Simulation summary

Ga3Pt12Si (space group P4/mmm); DFT (r2SCAN); states at the Fermi level per eV per atom of its element (Pt 5d): 0.69; states at the Fermi level per eV per atom of its element (Ga 4s): 0.008; states at the Fermi level per eV per atom of its element (Ga 4p): 0.012; states at the Fermi level per eV per atom of its element (Si 3p): 0.014